DFT results

Within GGA-PBEsol, Y$_{2}$O$_{3}$ (P$\bar{3}$m1, #164) (keeping the La$_{2}$O$_{3}$ lattice) (remark: doubtful) is found to have a hole mass (harmonic mean over directions) of 1.019 m_e.
matlockite-type CaFCl (+3% equibiaxial strain in (001)) was studied in GGA-PBEsol (remark: doubtful), where its hole mass (harmonic mean over directions) equals 1.567 m_e.